Calculated properties

## CaNiN (P42/mmc, #131)
DFT-LDA results
remark: without LO-TO splitting
highest-frequency Γ mode without LO–TO splitting: 908 cm^-1

## half-Heusler TaIrSn
rev-vdW-DF2 results
remark: without LO-TO splitting
highest-frequency Γ mode without LO–TO splitting: 192 cm^-1